First-principles data

Q: What does LDA give for CaHOF in Pmn2_1, #31?
A: The E_f is -2.91 eV/atom.

Q: What does r2SCAN give for MgCdHg2Se4 in P3m1?
A: The E_f is -0.68 eV/atom.